Simulation summary

Si, defect pair of substitutional Ge and the O interstitial, charge 0, C1 but nearly Cs symmetry, local vibrational mode: the 2nd highest of 2, mostly of atoms other than the defect's O by PBEsol at r2SCAN's lattice -> harmonic vibrational frequency (64-site supercell, single k-point) 607 cm-1